CaBi2 (space group No. 63), (001) surface, 11.3 Å thick film | r2SCAN | electronic density of states near the Fermi level (within about 0.2 eV) 0.606 states/eV per atom
cuprite (dicopper oxide) | PBE (remark: doubtful: it includes the strain energy of another functional's geometry) | formation energy per atom -0.41 eV atom⁻¹ [experiment: formation enthalpy = -0.5825 eV/atom (cuprite, 298 K)]
YGa2 (space group No. 191), Sn atom occupying a Ga lattice site (SnGa), 25% Sn-doped | optB86b-vdW | electronic density of states near the Fermi level (within about 0.4 eV) 0.358 states/eV per atom
MgZnSn2O6 (space group No. 146), neutral vacant O site (VO) (site 1 of 2), simulation box of 40 atoms | PBE | mean outward NN displacement Δr around the defect 0.041 Å | maximum atomic displacement in the host lattice 0.252 Å
Hf2CoCuGe2 (space group No. 160), (11-20) surface, 4.1 Å thick film | PBEsol | γ_surf 2.06 J m-2
VSnSe4 (space group No. 10) | PBE+D3(BJ) | electronic density of states near the Fermi level (within about 0.2 eV) 0.563 states/eV per atom | spin polarization P close to the Fermi level 50.75 % | maximum local spin moment 0.937 Bohr magnetons
Sb2STe2, Si atom occupying a Sb lattice site (SiSb) (5-fold site) in a sheet, 1 in every 12 substituted | MACE-MPA-0 (machine-learned potential) | substitution energy E_sub 0.55 eV
CoNiB (space group No. 46) | PET-OMat-S (machine-learned potential) | bulk modulus B0 257 GPa